First-principles data

With GGA-PBEsol, we obtain for AgKH₂ in No. 160 a cell volume per atom of 13.7 Å³/atom.
Calculations on KNaTl₂Cl₄ in No. 10 with GGA-PBEsol (remark: without LO-TO splitting) yield a highest-frequency Γ mode without LO–TO splitting of 169 cm^-1.
With r²SCAN, we obtain for ordered Mg₀.₅Zn₀.₅O in No. 31 (+1.6% (001) biaxial strain) a maximum first-shell Mg–neighbour separation r_max of 1.992 Å and a lattice strain perpendicular to the (001) planes of -2.555 %.
With HSE, we obtain for In₂SeBr₃Cl in No. 42 a max. Γ phonon freq. (computed cell) of 220.2 cm^-1 and a mixing energy relative to In₂SeCl₄ and In₂SeBr₄ in the I4/mmm structure of 2.043 meV atom⁻¹.
With HSE, we obtain for HfPtO₄ in No. 109 (cell parameters taken from GePtO₄) a theoretical bandgap of 3.41 eV.
Calculations on PtPd₂ in No. 63 (-4.5% uniaxial deformation along [001], cell otherwise fixed) with r²SCAN-L yield a density of states N(E) averaged over approximately EF ± 0.2 eV of 1.842 states/eV per atom, a ΔE vs. the undeformed cell of 24.22 meV atom⁻¹ and a uniaxial stress (tension positive) of -11.79 GPa.
Calculations on LaSe₂ in No. 12 with WC yield a cell volume per atom of 28.6 Å³/atom.
With MS1, we obtain for ScCuS₂ in No. 113 a formation energy from the elements of -1.32 eV per atom.